DFT results

| Crystal | Symmetry | Functional | Remark | Excess enthalpy over a mechanical mixture of I-42d ZnSiAs2 and I-42d ZnSiSb2 [meV/atom] |
|---|---|---|---|---|
| Zn2Si2Sb3As | C2 | hybrid DFT (HSE06) | doubtful: it includes the strain energy of another functional's geometry | 15.45 |